Simulation summary

Calculations on Hf₆GaBi₂ (P-62m, no. 189) with r2SCAN yield a calculated band-gap energy (incl. SOC) of 0.00 eV.
Calculations on La₃InO₃ (C2/m, no. 12) with HSE06 yield a calculated band-gap energy (incl. SOC) of 0.00 eV.
With r2SCAN, we obtain for Zr₅MnSb₃ (P-62m, no. 189) a calculated band-gap energy (incl. SOC) of 0.00 eV.
Calculations on CaAuZnSi₂ (I-4m2, no. 119) with r2SCAN yield a calculated band-gap energy (incl. SOC) of 0.00 eV.